Task: estimate the DFT-PBE result for the (100) surface of HfSiO4 (I-4m2) (7.5 Å film).
Answer: surface energy 0.72 J/m2

Task: estimate the DFT-PBE result for the (11$\bar{2}$0) surface of NaLaOSe (R3m) (8.0 Å slab).
Answer: surface energy 0.36 J/m2

Task: estimate the SevenNet-l3i5 (machine-learned potential) result for the (110) surface of L10 NiZn (P4/mmm) (11.5 Å slab).
Answer: surface energy 1.45 J/m2

Q: What does DFT (LDA) give for the (110) surface of rock-salt stannous selenide (8.4 Å slab) (remark: doubtful: it includes the strain energy of another functional's geometry)?
A: The surface energy is 0.39 J/m2.

Q: What does DFT-PBEsol give for the (110) surface of antifluorite dipotassium hexachloroplatinate (3.4 Å slab)?
A: The surface energy is 0.13 J/m2.

Q: What does DFT-PBEsol give for the (100) surface of Ge3C (P-4m2) (9.1 Å film)?
A: The surface energy is 0.94 J/m2.

Task: estimate the MACE-MPA-0 (machine-learned potential) result for the (11$\bar{2}$0) surface of AlInO$_3$ (R3c) (10.4 Å slab).
Answer: surface energy 1.24 J/m2

Task: estimate the DFT (r2SCAN) result for the (11$\bar{2}$0) surface of CdZn$_3$O$_4$ (P3m1) (6.6 Å slab) (remark: doubtful: it includes the strain energy of another functional's geometry).
Answer: surface energy 0.95 J/m2

Task: estimate the DFT-PBEsol result for the (001) surface of rock-salt TaC (Fm-3m) (6.7 Å film) (remark: doubtful: it includes the strain energy of another functional's geometry).
Answer: surface energy 1.83 J/m2
When TaC (phase not stated) is measured, the mean surface energy is 1.29 J/m² (1373 K).

Task: estimate the DFT (r2SCAN) result for the (11-20) surface of In2PSb (P3m1) (8.9 Å film) (remark: doubtful: it includes the strain energy of another functional's geometry).
Answer: surface energy 0.39 J/m2

Q: What does DFT-PBEsol give for the (100) surface of InGaAs$_2$ (Pmn2$_1$) (4.2 Å slab)?
A: The surface energy is 0.49 J/m2.

Task: estimate the WC result for the (001) surface of WMo$_2$ (Fmmm) (20.0 Å slab) (remark: doubtful: it includes the strain energy of another functional's geometry).
Answer: surface energy 3.10 J/m2